First-principles data

amorphous form of InGaZnO4, O vacancy (charge +1; the missing O was bonded to 1 In and 3 Zn; nearest metals Zn at 1.9 Å, Zn at 2.1 Å, In at 2.1 Å, Zn at 2.5 Å and Ga at 3.3 Å) | LAK on r²SCAN geometries (remark: not checked against measurements; a learned potential made the glass; it may ionize in a larger cell; this form is never the stable one in HSE06) | standard deviation of the whole ESR pattern from In, Ga and H hyperfine splittings: 222.9 mT | standard deviation of the whole ESR pattern from In, Ga and H hyperfine splittings (without the nucleus that adds most): 21.8 mT | participation ratio of the spin (as a share of a cell of about 170 atoms): 0.071
amorphous In-Ga-Zn oxide (In:Ga:Zn = 5:1:3), In atom (bonded to 6 O; 3.02 Å from the defect) at interstitial H (charge +1; as a hydroxyl; nearest metals In at 2.5 Å, In at 2.6 Å, In at 2.7 Å, In at 2.7 Å and In at 3.0 Å) | DFT-r2SCAN (remark: not checked against measurements; a learned potential made the glass; without the cell's charged background, about 0.2 eV higher per unit of positive charge; with the core hole its sign may differ) | initial-state In 1s binding-energy shift (relative to its element's mean in the defect-free film): 0.03 eV | initial-state In 1s binding-energy shift (relative to the same atom without the defect): 0.31 eV
non-crystalline In–Ga–Zn oxide with [In]:[Ga]:[Zn] = 2:1:1, Zn atom (bonded to 4 O; 3.69 Å from the defect) at an O vacancy holding one H (charge +1; as H on metal; the missing O was bonded to 2 In and 1 Ga; nearest metals In at 2.1 Å, In at 2.1 Å, Ga at 2.8 Å, Zn at 3.7 Å and Ga at 3.9 Å) | HSE06 on r²SCAN geometries (remark: such values missed their lab check; a learned potential made the glass; includes a lasting rearrangement of the glass) | quadrupole coupling C_Q of ⁶⁷Zn: 22.7 MHz
the transition state of the gas-phase reaction Si(OCH3)3(CH2CH2CH3) + cyclo[OSiH2OSiH2] → Si(OCH3)2(CH2CH2CH3)(OSiH2OSiH2OCH3), singlet path; second reactant: a molecular model of a siloxane ring of two Si; surface modeled: silica | ωB97X-D3(BJ) | magnitude of the imaginary frequency: 65 cm-1 | total Hirshfeld charge on the first reactant's atoms: 0.09 e
Ru(0001) surface carrying 11.9 adsorbed fluorine atoms per nm², with no termination before adsorption, 0.76 nm^2 surface supercell | r²SCAN+rVV10 | number of broken back bonds in the cell: 0.0
NO on Si-terminated C54-TiSi2(111) | rev-vdW-DF2 | shortest bond from adsorbate N to surface Si: 1.78 Å | shortest bond from adsorbate N to surface Ti: 2.08 Å | shortest bond from adsorbate O to surface Si: 1.80 Å | shortest bond from adsorbate O to surface Ti: 2.12 Å | N-O bond length within the adsorbate: 1.48 Å
gas-phase dissociation YCl3(SMe2)⁻ (in loosely held pieces) → YCl2(SMe2) + Cl⁻ | ωB97M-V//ωB97X-D3(BJ) (remark: not checked against measurements) | dissociation energy at 0 K: 3.48 eV
diamond cubic silicon (Fd-3m), C interstitial migration, path: the lowest for long-range travel, charge 0 | DFT-HSE06 | migration barrier: 0.76 eV
the gas-phase dissociative ionization e⁻ + SiCl(OH)2 → Si(OH)2 + Cl⁺ + 2 e⁻ | B2GP-PLYP-D3(BJ)//ωB97X-D3(BJ) (remark: not checked against measurements) | thermochemical threshold energy at 0 K: 15.60 eV
breaking of the boron–oxygen bond of B(OH)2–OSi(OH)3, a molecular model of borosilicate glass, by HF together with the H3O⁺ ion in water, associative route in 1 M pre-associated etchant with 3 extra explicit solvent waters | DLPNO-CCSD(T)/CBS//B3LYP-D4 plus ωB97M-V/SMD solvation (remark: this method missed its lab check) | Gibbs energy of the reactant complex relative to the separated reactants (25 °C): 30.5 kJ/mol | Gibbs energy of the first transition state relative to the separated reactants (B-F forms and H transfer, 25 °C): 54.0 kJ/mol | Gibbs energy of the first intermediate relative to the separated reactants (adduct, 25 °C): 21.3 kJ/mol | Gibbs energy of the second intermediate relative to the separated reactants (adduct, 25 °C): 6.5 kJ/mol | Gibbs energy of the third transition state relative to the separated reactants (B-O breaks and 2 H transfers, 25 °C): 44.6 kJ/mol | Gibbs energy of the product complex relative to the separated reactants (25 °C): 21.5 kJ/mol
non-crystalline In–Ga–Zn oxide with [In]:[Ga]:[Zn] = 2:2:1, O atom (bonded to 1 In, 1 Ga and 2 Zn; 3.29 Å from the defect) at interstitial H (charge -1; as a hydroxyl; nearest metals Zn at 2.5 Å, Ga at 2.5 Å, In at 2.8 Å, Zn at 2.8 Å and In at 3.0 Å) | HSE06 on r²SCAN geometries (remark: such values missed their lab check; a learned potential made the glass; metals trap two of the electrons, and in HSE06 such forms are almost never as stable as charge +1) | quadrupole coupling C_Q of ¹⁷O: -3.40 MHz
hydroxylated monoclinic HfO2(-111) surface (2.3 terminal OH/nm², 2.3 bridging OH/nm²), surface O atom (bonded to H and 2 Hf; 0.3 Å below the adsorbate-free surface's top heavy atom) beside the adsorbed product of the step O-H* + Hf(OtBu)4 → O-Hf(OtBu)3* + tBuOH, θ = 0.76 nm⁻² | PBEsol ΔSCF on r²SCAN+rVV10 geometries (remark: its lab check passed, but had no case like this; the product may have lower forms) | core-level O 1s binding energy (from the vacuum level of the adsorbate-free surface, calibrated to one measured line): 536.28 eV | core-level O 1s binding-energy shift (relative to the substrate's own line): 0.93 eV